formula, symmetry, system, functional, remark, surface energy [J/m²], observed
C1 N1 Nb1 V1, P3m1, "(11-20) surface, 7.2 Å film", PBE, doubtful: it includes the strain energy of another functional's geometry, 2.77, -
NaCl-type HfC, -, "(001) surface, 11.6 Å film", r²SCAN, doubtful: it includes the strain energy of another functional's geometry, 1.90, "HfC (phase not stated): mean surface energy 2.13 J/m² (1723 K, multiphase equilibrium)"
Li1 O2 Ti1, P4/mmm, "(110) surface, 6.3 Å film", PBEsol, -, 1.05, -
Hf1 N3 V1 Zr1, P3m1, "(11-20) surface, 7.9 Å film", PBE, doubtful, 2.34, -
C1 Sc2 Se1, P3m1, "(11-20) surface, 5.7 Å film", PET-MAD-S 1.6+D3(BJ) (machine-learned potential), -, 0.96, -
TiSi, Cmmm, "(100) surface, 9.0 Å film", WC, doubtful: it includes the strain energy of another functional's geometry, 1.70, -
NbMnB2, Amm2, "(010) surface, 4.8 Å film", PET-OMat-S (machine-learned potential), -, 3.17, -
KNaSe, F-43m, "(110) surface, 12.9 Å film", PBE, doubtful: it includes the strain energy of another functional's geometry, 0.21, -
tetragonal WSi2, I4/mmm, "(001) surface, 15.6 Å film", PET-OMat-S (machine-learned potential), -, 2.27, -
O5 Ta2, Cmmm, "(010) surface, 13.1 Å film", vdW-DF2, -, 0.72, -
ordered Ta0.75Nb0.25, Cmmm, "(010) surface, 7.1 Å film", PBE, -, 2.31, -
Au1 In2, Fm-3m, "(110) surface, 11.8 Å film", WC, doubtful: it includes the strain energy of another functional's geometry, 0.73, -
alpha-Ta2C, P-3m1, "(10-10) surface, 10.7 Å film", PBEsol, -, 3.93, -
As2 Ga4 In1 P3, Cm, "(010) surface, 7.9 Å film", LDA, doubtful: it includes the strain energy of another functional's geometry, 0.82, -
Ir1 O4 Ti1, Cmmm, "(010) surface, 12.9 Å film", MACE-MPA-0 (machine-learned potential), -, 0.57, -
Co1 Pd1, Pmmn, "(100) surface, 4.0 Å film", PET-OMat-S (machine-learned potential), -, 1.81, -
NaBiTe2, R3m, "(11-20) surface, 7.9 Å film", r²SCAN, doubtful: it includes the strain energy of another functional's geometry, 0.16, -
ordered AlP0.4As0.6, R3m, "(11-20) surface, 8.0 Å film", CHGNet 0.3.0 (machine-learned potential), -, 0.46, -
Hf1 N2 Nb1, P-3m1, "(11-20) surface, 7.5 Å film", PBE, doubtful: it includes the strain energy of another functional's geometry, 2.59, -
Cu5 Ni1, C2/m, "(010) surface, 7.5 Å film", SevenNet-0 (machine-learned potential), -, 1.56, -
Bi1 La2 Sb1, R-3m, "(11-20) surface, 6.9 Å film", PBEsol, -, 1.05, -
B3 Ru2, P63/mmc, "(10-10) surface, 7.5 Å film", PBEsol, -, 2.89, -
In4AlPAs4, R3m, "(11-20) surface, 8.6 Å film", PET-MAD-S 1.6 (machine-learned potential), -, 0.62, -
anti-CdI2-type Ti2O, P-3m1, "(10-11) surface, 11.4 Å film", AM05+U, doubtful: it includes the strain energy of another functional's geometry, 1.71, -